Computed values

Crystal	Case	Method	Remark	Result
hydroxylated α-cristobalite SiO2(101) surface with a single-silanol density of 4.9 OH/nm²	etch step (*CH2)2(*O)SiF + H2O(g) → (*CH2)(*O)SiF(OH) + *CH3 (H2O breaking the Si-C back bond; CH2 in place of two of the site's O neighbours), periodic surface cell, 1.63 nm² in area	r2SCAN+rVV10	this method missed its lab check on barriers	Ea from the adsorbed state 2.16 eV; transition state energy with respect to the separated reactants 1.55 eV; reverse reaction barrier 2.19 eV
(111) surface of silicon with every outermost atom terminated by a single hydrogen atom	etch step (*Si)3SiCl + H2O(g) → (*Si)2SiCl(OH) + *SiH (H2O breaking the Si-Si back bond), simulation box with 1.15 nm² in-plane area	RPBE//r2SCAN+rVV10	r2SCAN+rVV10 missed its lab check on barriers	Ea (from the adsorbed state) 2.31 eV; TS energy relative to isolated reactants 2.33 eV; Ea,rev 1.65 eV
a-Al2O3 with a surface OH coverage of 7.2 per nm²	reaction O-H* + HfCl4 → O-HfCl3* + HCl, 1.11 nm² of surface per supercell	optB88-vdW//r2SCAN+rVV10	r2SCAN+rVV10 missed its lab check on barriers; includes a surface proton's move; one patch of a glass that a learned potential made; other bonds change too; the saddle may be that of another motion; the slab has a lower form	activation barrier relative to the adsorbed state 0.85 eV
Ge(100)-(2×1), with one H on each dimer atom	etch step (*Ge)2(*GeH)GeF + H2O(g) → (*Ge)(*GeH)GeF(OH) + *GeH (H2O breaking the Ge-Ge back bond), 1.28 nm² cell	HSE06-D3(BJ)//r2SCAN+rVV10	r2SCAN+rVV10 missed its lab check on barriers	Ea (from the adsorbed state) 1.76 eV; TS energy relative to isolated reactants 1.35 eV; Ea,rev 0.87 eV
amorphous Si3N4 film surface with NH2 and NH site densities of 4.3 and 4.3 nm⁻², respectively	reaction C2H5S2* + H* → ethanedithiol at a full inhibitor layer of 1,2-ethanedithiol (bound by ethanedithiol + NH2* → C2H5S2* + NH3; 3.4 per nm²), 1.16 nm² of surface per supercell	optB88-vdW//r2SCAN+rVV10	r2SCAN+rVV10 missed its lab check on layers' densities and losses; a lower path may exist; its edge-sharing tetrahedra may be unusually reactive; one patch of a glass that a learned potential made; the products lie above the transition state; the reference surface relaxed to a lower form; the slab has a lower form	activation energy barrier 2.27 eV
otherwise H-covered Si(110)	reaction Br* + H* → HBr(g) (recombinative desorption) at two bonded surface atoms (Ge-Br and Ge-H), 1.25 nm² cell	rev-vdW-DF2//r2SCAN+rVV10	r2SCAN+rVV10 missed its lab check on barriers	reaction barrier 1.77 eV; activation energy of the reverse reaction starting from the adsorbed products 0.05 eV; energetic span of the reaction path, desorption included (largest rise from any state to a later one) 2.02 eV